First-principles data

When LiMg$_2$Zn$_3$Be$_3$ScSe$_{10}$ [Pm, monoclinic] is calculated with r2SCAN, the formation energy is -1.14 eV per atom.
We ran r2SCAN on the (103) surface of LaNi2P2 [I4/mmm] (no spin) and found that its surface energy is 0.86 J/m².
When the (211) surface of ZnAl2GeAs4 [P-42m] is calculated with r2SCAN, the surface energy is 0.91 J/m².
We ran RPBE on MoGaAl [Cmcm] and found that its adsorption energy of CO by RPBE is -1.74 eV.
We ran r2SCAN on NiPd$_4$Pt$_8$Al [P4/mbm, tetragonal] and found that its density is 16.63 g/cm³, its energy above competing phases is 26 meV/atom, its cohesive energy is 5.25 eV/atom and its states at Fermi level is 1.01 per eV per atom.
We ran r2SCAN on a Cs$_3$ZnF$_5$(101) slab [I4/mcm, tetragonal] (alternative termination) and found that its surface energy is 0.36 J/m².
When a (11-22) slab of TlLaO(CO$_3$) [P-6m2, hexagonal] is calculated with PBEsol, the surface energy is 0.43 J/m².
When Pt$_3$Te$_7$ [P-3, trigonal] is calculated with r2SCAN+rVV10, the formation energy is -0.35 eV per atom.
When a NaBiS$_2$(100) slab [I4$_1$/amd, tetragonal] is calculated with r2SCAN, the surface energy is 0.28 J/m².
We ran r2SCAN+rVV10 on a Sr$_3$Pb$_3$Bi$_6$Te$_{16}$(0001) slab [R-3m, rhombohedral] and found that its work function is 5.90 eV.
We ran r2SCAN on the neutral point defect V$_\text{S}$ in Co$_8$Mn$_7$CrS$_{16}$ [P-4, tetragonal] and found that its change of the net moment by a vacancy is 2 μB.
We ran r2SCAN+rVV10 on Cs$_2$GeTeSe$_2$ [C2/m, monoclinic] and found that its volume is 39.1 Å³ per atom.